formula; symmetry; method; result
IrCoNi₂Al₄; R-3m; r2SCAN; "density of states within about 0.4 eV of the Fermi level 0.360 states/eV per atom; spin polarisation near the Fermi level -18.29 %; largest spin moment on one atom 1.263 μB"
Zr₂TiNb₃N₆; P3m1; optB86b-vdW; density of states within about 0.4 eV of the Fermi level 0.362 states/eV per atom